α-cristobalite SiO2(101) with 4.9 single silanols per nm², band of the Si-O stretch of OH bonded to Si (mixed with the bend of OH bonded to Si; motion of the slab's own bonds; 5 modes per cell) at the reacting site before the step O-H* + InMe3 → O-InMe2* + CH4, 1.6 nm² cell by rev-vdW-DF2 => ⟨d⟩ of the stretching bonds 1.644 Å
bare Ru(0001), band of the symmetric C-H stretch of CH3 bonded to three Ru (one mode per cell) at the reacting site before the step Me* → CH2* + H* (earlier: Me is adsorbed alone), 1.0 nm² cell by r2SCAN+rVV10 => ⟨d⟩ of the stretching bonds 1.116 Å, axial component of the bond's Cartesian interatomic force constant 24.8 eV/Å²
a-InGaZnO4 terminated by OH at an areal density of 6.9 nm⁻², band of the Ga-O stretch of OH bonded to Ga (the higher in wavenumber of 2 such; one mode per cell) at the reacting site before the step O-H* + O-AlCl2* → (O)2AlCl* + HCl (earlier: AlCl3 monomer binds at O-H and loses Cl as HCl), simulation cell of 1.2 nm² by PBEsol (remark: one small patch, and a learned potential made the glass; other bonds also changed, which the equation doesn't show) => ⟨d⟩ of the stretching bonds 1.788 Å
β-Si3N4(0001) (NH2: 6.0 nm⁻², NH: 6.0 nm⁻²), band of the symmetric N-H stretch of hydrogen-bonded NH2 bonded to Ru and Si (one mode per cell) at the reacting site after the step Ru(chd)(CO)3 → Ru(chd)(CO)2* + CO (chd = 1,3-cyclohexadiene), simulation cell of 1.5 nm² by PBEsol (remark: the product may have lower forms) => ⟨d⟩ of the stretching bonds 1.037 Å
bare Ir(111) surface, band of the symmetric C-H stretch of CH3 bonded to C (the higher in wavenumber of 2 such; one mode per cell) at the reacting site before the step ZnEt* → Zn* + Et* (earlier: ZnEt2 dissociates at its bond to Et), simulation cell of 1.0 nm² by PBEsol => ⟨d⟩ of the stretching bonds 1.106 Å
bare GaN(10-10), band of the Ga-N stretch of N bonded to two C and Ga (mixed with the antisymmetric Ga-N stretch of N bonded to three Ga and Si; one mode per cell) at the reacting site after the step SiMe3(NMe2) → SiMe3* + NMe2*, simulation cell of 1.0 nm² by PBEsol (remark: the product may have lower forms) => ⟨d⟩ of the stretching bonds 1.869 Å
otherwise hydrogen-terminated Si(110) surface, band of the Si-H stretch of SiH bonded to Ge and two Si (one mode per cell) beside the reacting site before the step SiH2Cl2(g) → SiH2Cl* + Cl* (at two bonded surface atoms (bare Ge and bare Ge)), simulation cell of 1.3 nm² by r2SCAN+rVV10 => ⟨d⟩ of the stretching bonds 1.497 Å, axial component of the bond's Cartesian interatomic force constant 15.6 eV/Å²
hydroxylated monoclinic HfO2(-111) slab carrying 2.3 bridging and 2.3 terminal OH groups per square nanometer, band of the antisymmetric Mo-O stretch of O bonded to Hf and Mo (2 modes per cell) at the reacting site before the step O-MoO2Cl* + H2O → O-MoO2(OH)* + HCl (earlier: MoO2Cl2 binds at O-H and loses Cl as HCl), simulation cell of 1.3 nm² by r2SCAN+rVV10 => ⟨d⟩ of the stretching bonds 1.774 Å, axial component of the bond's Cartesian interatomic force constant 31.4 eV/Å²
bare W(110) surface, band of the C-H stretch of CH bonded to two C and two W (mixed with the C-H stretch of CH bonded to two C and W; one mode per cell) at the reacting site after the step aniline → NHPh* + H* (aniline dissociates at a bond to H), simulation cell of 1.1 nm² by PBEsol (remark: the product may have lower forms) => ⟨d⟩ of the stretching bonds 1.107 Å
clean (-111) facet of m-ZrO2, band of the antisymmetric Si-C stretch of CH3 bonded to Si (mixed with the rock of CH3 bonded to Si; 2 modes per cell) at the reacting site after the step SiMe3(NMe2) → SiMe3* + NMe2*, simulation cell of 1.3 nm² by PBEsol (remark: the product may have lower forms) => ⟨d⟩ of the stretching bonds 1.872 Å